Calculated properties

r2SCAN+U+rVV10 run on Br6PaTi (space group No. 12) finished: formation energy = -1.58 eV/atom
r2SCAN run on Al3W (space group No. 12) finished: formation energy = -0.20 eV/atom
r2SCAN+rVV10 run on C17H14CuN3S (space group No. 2) finished: formation energy = 0.04 eV/atom
r2SCAN run on EuInRh (space group No. 62) finished: formation energy = -0.65 eV/atom
r2SCAN run on Ag3AuBa4 (space group No. 6) finished: formation energy = -0.40 eV/atom
r2SCAN run on Au8Sb (space group No. 139) finished: formation energy = 0.06 eV/atom
r2SCAN run on AgGeLa4O (space group No. 63) finished: formation energy = -1.21 eV/atom
r2SCAN run on GaSr (space group No. 62) finished: formation energy = -0.47 eV/atom
r2SCAN+rVV10 run on BiLa4N2Sb2 (space group No. 12) finished: formation energy = -1.34 eV/atom
r2SCAN+rVV10 run on Fr2PtSb2 (space group No. 63) finished: formation energy = -0.56 eV/atom
r2SCAN+rVV10 run on Cs2Np2Se6V (space group No. 12) finished: formation energy = -1.53 eV/atom
r2SCAN+rVV10 run on SnSiTe3 (space group C2/m) finished: formation energy = -0.10 eV/atom
r2SCAN run on Ge2Mn3Sc (space group No. 194) finished: formation energy = -0.37 eV/atom
r2SCAN run on Al5Cu4Ni (space group No. 12) finished: formation energy = -0.31 eV/atom
r2SCAN+rVV10 run on BaUP2S8 (space group P42/mbc) finished: formation energy = -1.13 eV/atom
r2SCAN run on Sc4Co2NiIr (space group R-3m) finished: formation energy = -0.57 eV/atom